First-principles data

Task: estimate the hybrid DFT (HSE06) result for Na4SnS4 (P-421c).
Answer: theoretical Eg 3.2 eV
When Na4SnS4 (tetragonal, second modification) is measured, the band gap is 3.25 eV.

Task: estimate the DFT (r2SCAN) result for Li3BiZn2O6 (C2/m).
Answer: theoretical Eg 2.0 eV

Task: estimate the hybrid DFT (HSE06) result for NbOsTe4 (Pmn21).
Answer: theoretical Eg 0.0 eV

Q: What does DFT (r2SCAN) give for K2Cr2NpS6 (C2/m)?
A: The theoretical Eg is 1.1 eV.

Q: What does DFT (r2SCAN) give for BiAmV2O8 (I-4m2)?
A: The theoretical Eg is 0.7 eV.

Q: What does hybrid DFT (HSE06) give for YScCu2Ge2 (P-3m1)?
A: The theoretical Eg is 0.0 eV.

Task: estimate the hybrid DFT (HSE06) result for LaBiS (P4/nmm).
Answer: theoretical Eg 0.0 eV

Q: What does hybrid DFT (HSE06) give for C7H9ClN4O4S (P-1)?
A: The theoretical Eg is 2.7 eV.

Task: estimate the DFT (r2SCAN) result for Ag3O2(CO3)2 (P21/c).
Answer: theoretical Eg 0.2 eV

Q: What does r2SCAN+rVV10 give for Ba2InSnTe5 (Cmc21)?
A: The theoretical Eg is 0.0 eV.

Q: What does hybrid DFT (HSE06) give for Mn2GeSe4 (I-42m)?
A: The theoretical Eg is 2.4 eV.

Task: estimate the hybrid DFT (HSE06) result for KBiF6 (Ia-3).
Answer: theoretical Eg 5.4 eV

Task: estimate the hybrid DFT (HSE06) result for C14H14CdN2O5S2 (C2/c).
Answer: theoretical Eg 4.2 eV

Task: estimate the DFT (r2SCAN) result for Y2Ge3 (P4/mbm).
Answer: theoretical Eg 0.0 eV

Q: What does hybrid DFT (HSE06) give for AgMoSbO6 (P-31c)?
A: The theoretical Eg is 1.4 eV.

Task: estimate the DFT (r2SCAN) result for ScZr5P6 (C2/m).
Answer: theoretical Eg 0.0 eV